Simulation summary

crystal  space group  functional  E_form [eV atom⁻¹]
AgZnAl  Pnma  DFT (r2SCAN)  0.0
trigonal K₃₄Cd₅SiO₂₄  #157  DFT (r2SCAN)  -1.4
tetragonal Nb₃H  #119  DFT (r2SCAN)  -0.1
rhombohedral Bi₂ZnZrO₆  #146  DFT (r2SCAN)  -2.0